{"formula": "an O vacancy near the interface of amorphous La2O3 on amorphous SiO2", "case": "3.3 Å into the amorphous SiO2 from interface 1, at a site bonded to 2 Si", "xc": "r2SCAN meta-GGA", "remark": "one site in one model; shallow levels aren't counted", "stable charge with the Fermi level at the VBM of amorphous La2O3 [e]": 0.00, "stable charge with the Fermi level at the CBM of amorphous La2O3 [e]": -2}